When EuZnAlP₂ in P2₁/m is calculated with PBE (remark: doubtful), the density of states within about 0.4 eV of the Fermi level is 0.498 states/eV per atom and the spin polarisation near the Fermi level is 46.85 %.